With WC, we obtain for InAl3P4 (R3m) (+0.75% biaxial strain in the (10-10) plane) a volume of 22.1 Å³ per atom. Calculations on TiWO5 (#107) (pressurized to 6 GPa) with PET-MAD-S 1.6+D3(BJ) (machine-learned potential) yield a volume of 16.4 Å³ per atom. Calculations on PtCu2 (#164) (biaxially strained by +1.5% in the (0001) plane) with EAM (force field) yield an E_strained − E_unstrained of 4.593 meV per atom and an average in-plane normal stress (+ tensile, − compressive) of 3.832 GPa. With PBEsol, we obtain for TaWN2 (Amm2) (on the lattice of TaNbN2) an electronic DOS in a window of about ±0.4 eV centered on the Fermi energy of 0.394 states/eV per atom. Calculations on MnFe6Co (#123) (biaxially strained by -0.5% in the (001) plane) with MEAM (force field) yield an E_strained − E_unstrained of 0.347 meV per atom and an average in-plane normal stress (+ tensile, − compressive) of -0.939 GPa. Calculations on B-Ta2O5 (C2/c) (+2.25% biaxial strain in the (010) plane) with PET-MAD-S 1.6 (machine-learned potential) yield an E_strained − E_unstrained of 9.604 meV per atom and an average in-plane normal stress (+ tensile, − compressive) of 5.687 GPa. Calculations on Pb6SSe2Te3 (#5) (biaxially strained by +0.8% in the (100) plane) with PBE yield an average electron effective mass of 0.17 m₀. Calculations on ordered Ga0.5Al0.5As (#156) (biaxially strained by +1.5% in the (0001) plane) with PBEsol yield a harmonic mean of the directional hole effective masses of 0.161 m₀, an E_strained − E_unstrained of 5.056 meV per atom and an average in-plane normal stress (+ tensile, − compressive) of 2.324 GPa. With revPBE, we obtain for B6P (#166) (biaxially strained by -2% in the (10-10) plane) a computed direct band gap of 2.402 eV. Calculations on Si3H (#164) with rev-vdW-DF2 yield a volume of 18.1 Å³ per atom. With MACE-MPA-0 (machine-learned potential), we obtain for ScGa2In3N6 (#12) (uniaxial strain ∥ [001]: +1%) a volume of 11.7 Å³ per atom. With PBE, we obtain for ZrSe2 (#225) (remark: doubtful) an electronic DOS in a window of about ±0.2 eV centered on the Fermi energy of 0.472 states/eV per atom.